{"formula": "Si0.5Ge0.5(100)-(2×1), with one H on each dimer atom, then modified (H replaced by F: 6.5 per nm²)", "case": "recoil ejection of SiF3 from the surface, single trajectory, recoil energy 3.594 eV, whole SiF3 group kicked along the outward surface normal, 1 Si–Ge bond to the surface, group's Si atom 0.98 Å below the topmost atom, 1.22 nm² cell, 0 K", "xc": "r²SCAN molecular dynamics", "kinetic energy of the SiF3 along the normal (at 20.82 fs) [eV]": 2.81, "kinetic energy of the SiF3 along the normal (at 40.43 fs) [eV]": 1.90, "kinetic energy of the SiF3 along the normal (at 69.85 fs) [eV]": 0.94, "kinetic energy of the SiF3 along the normal (at 112.35 fs) [eV]": 0.34, "kinetic energy of the SiF3 along the normal (at 184.27 fs) [eV]": 0.16}
{"formula": "bare (001) surface of monoclinic WO3", "case": "etch step CH3F(g) → CH3 (on 1 O) + F (on 1 W) (CH3F breaking its C-F bond), 1.08 nm² supercell", "xc": "transition-state theory on RPBE//r²SCAN+rVV10", "remark": "not checked against measurements", "log10 of the rate of crossing the barrier in s⁻¹ (from the gas at 1 Torr, per free site, 25 °C)": -33.1, "log10 of the rate of crossing the barrier in s⁻¹ (from the gas at 1 Torr, per free site, 250 °C)": -18.5, "log10 of the rate of crossing the barrier in s⁻¹ (from the gas at 1 Torr, per free site, 600 °C)": -10.5}
{"formula": "layer of atomic N on the Ru(0001) surface", "case": "N areal density 5.2 atoms nm⁻²", "xc": "BEEF-vdW on rescaled rev-vdW-DF2 geometries", "remark": "the same calculation in rev-vdW-DF2 missed its lab check on pure metals", "mean adsorption energy per N atom (N taken from gaseous NH3 minus 3/2 H2, negative if exothermic) [eV]": 0.08}
{"formula": "amorphous oxide with a metal composition of In:Ga:Zn = 3:1:1", "case": "O atom (bonded to 2 In and 2 Zn; 3.41 Å from the defect) at an O vacancy (charge 0; the missing O was bonded to 3 In and 1 Ga; nearest metals In at 1.7 Å, Ga at 1.7 Å, In at 2.6 Å, In at 2.8 Å and In at 3.5 Å)", "xc": "LAK on r²SCAN geometries", "remark": "such values missed their lab check; a learned potential made the glass; the sign means little, as η is near 1", "quadrupole coupling C_Q of ¹⁷O [MHz]": -2.80}
{"formula": "diamond (C)", "case": "substitutional fluorine, charge +2, spin 1/2, about C3v symmetry, nucleus: C with 4 C at 1.53 to 1.55 Å, 2.53 Å from the atom with the most spin, mean of 3 alike, the lower in isotropic coupling's size of 2 such", "xc": "r²SCAN on HSE06 geometries", "remark": "in a test radical the isotropic part was over 25% off the all-electron value", "isotropic ¹³C hyperfine coupling a [MHz]": 10.5, "axial ¹³C hyperfine coupling b (A∥ = a + 2b) [MHz]": 1.00}
{"formula": "SbH2 + NCO dissociation channel of the isolated SbH2(NCO) molecule", "xc": "B2GP-PLYP-D3(BJ)//ωB97X-D3(BJ)", "remark": "not checked against measurements", "bond dissociation energy at 0 K [eV]": 3.29}
{"formula": "SiO2", "case": "primary O recoil, alpha-quartz lattice, 180-atom simulation box at 0 K, single 22.6 eV recoil event along [0.45 0.55 -1 -0.62] from a site 2-fold coordinated by Si, 48° off head-on with a bonded neighbor, O atom 4.5 Å along and 0.6 Å off the launch line", "xc": "r²SCAN molecular dynamics", "potential energy over the perfect crystal's (at 27.67 fs) [eV]": 14.40, "potential energy over the perfect crystal's (at 42.5 fs) [eV]": 15.87, "potential energy over the perfect crystal's (at 63.74 fs) [eV]": 16.37, "potential energy over the perfect crystal's (at 94.48 fs) [eV]": 15.09, "potential energy over the perfect crystal's (at 140.4 fs) [eV]": 14.46, "potential energy over the perfect crystal's (at 210.45 fs) [eV]": 13.21}
{"formula": "polar orthorhombic (Pca21) Hf0.5Zr0.5O2", "case": "(111) film at -1% biaxial strain, one quasi-random Hf16Zr16O64 cell, single domain, axis 1 the long one and 3 along the polarization as counted from fluorite", "xc": "GGA-PBEsol", "remark": "not checked against measurements", "elastic constant C11 [GPa]": 406, "elastic constant C22 [GPa]": 396, "elastic constant C33 [GPa]": 379, "elastic constant C23 [GPa]": 134, "elastic constant C13 [GPa]": 128, "elastic constant C12 [GPa]": 166}
{"formula": "Fe", "sg": "Im-3m", "case": "(110)[1-10] shear loading, all other σij = 0", "xc": "r2SCAN meta-GGA", "remark": "functionals differ widely for this metal", "true shear stress (at 1.4% shear strain) [GPa]": 0.54, "true shear stress (at 3.5% shear strain) [GPa]": 1.30, "true shear stress (at 7% shear strain) [GPa]": 2.02, "true shear stress (at 10.5% shear strain) [GPa]": 3.20, "true shear stress (at 14% shear strain) [GPa]": 4.56, "true shear stress (at 17.5% shear strain) [GPa]": 5.65}
{"formula": "otherwise H-covered Si(110)", "case": "band of the Ge-Si stretch of SiH3 bonded to Ge (2 modes per cell) at the reacting site after the step Si2H6(g) → SiH3* + SiH3* (at two bonded surface atoms (bare Ge and bare Ge)), 1.3 nm² cell", "xc": "r²SCAN+rVV10", "remark": "the product may have lower forms", "harmonic wavenumber (intensity-weighted mean) [cm-1]": 337, "harmonic wavenumber with D in place of H [cm-1]": 325}
{"formula": "heavily aluminum-doped 4H-SiC (P6_3mc) with 0.781% silicon-site substitution (3.8×10²⁰ cm⁻³)", "case": "dopants: neutral and periodic, site: hexagonal, neighbors: 4 C, lattice: undoped r2SCAN, site symmetry: 3m, SOC: off", "xc": "TASK on r²SCAN geometries", "remark": "the same calculation in HSE06 missed its lab check; another form is close in energy, and other methods may prefer it", "optical effective mass along c (undoped host with as many holes in rigid bands) [m_e]": 1.13, "optical effective mass perpendicular to c (undoped host with as many holes in rigid bands) [m_e]": 1.14}
{"formula": "the aqueous cleavage of the Ge-O bond of GeH2(SiH3)-OH (a cluster model of SiGe) by HF with H3O⁺", "case": "3 further explicit waters, etchant at 1 mol/L, its parts already together, associative path", "xc": "ωB97M-V/SMD//B3LYP-D4", "remark": "this method missed its lab check; the change with temperature is unreliable; rough, as its top isn't a saddle", "Gibbs energy barrier at 80 °C (largest rise from the reactants or any minimum reached first) [kJ/mol]": 34.6, "log10 of the Eyring rate per bond in s⁻¹ (80 °C, 1 mol/L of preassociated etchant)": 7.8}
{"formula": "B-Nb2O5", "sg": "C2/c", "case": "interstitial H", "xc": "r2SCAN meta-GGA", "distance from the H atom to its nearest neighbour, O (charge +1) [Å]": 0.97, "distance from the H atom to its nearest neighbour, O (charge 0) [Å]": 0.98}
{"formula": "ordered Hf0.5Zr0.5O2", "sg": "Pc", "case": "complex formed by a hydrogen interstitial and an oxygen monovacancy, polar orthorhombic phase, Hf and Zr in alternate (001) planes, charge +1, at a 3-fold site of O, C1 symmetry, local vibrational mode: the highest of 3", "xc": "HSE06 at r²SCAN's lattice", "remark": "the H fills the vacancy; the structure may be metastable in r2SCAN", "harmonic wavenumber [cm-1]": 1292}
{"formula": "GaN (P63mc) with Be on 6.25% of the Ga sites (2.7×10²¹ cm⁻³)", "case": "periodic array of neutral dopants, at the undoped r2SCAN lattice, no spin-orbit coupling", "xc": "TASK on r²SCAN geometries", "remark": "not checked against measurements", "Fermi level below the valence band edge (undoped host with as many holes in rigid bands) [eV]": 0.276, "density of states at the Fermi level (undoped host with as many holes in rigid bands) [per eV per cm³]": 1.5e+22}
{"formula": "gaseous TaCl2Br2", "case": "name: dibromodichlorotantalum", "xc": "ωB97X-D3(BJ)", "Ta-Cl distance (center to ligand) [Å]": 2.272, "Ta-Br distance (center to ligand) [Å]": 2.416, "Br-Ta-Br angle [degrees]": 104, "smallest Br-Ta-Cl angle [degrees]": 104, "largest Br-Ta-Cl angle [degrees]": 120, "Cl-Ta-Cl angle [degrees]": 104}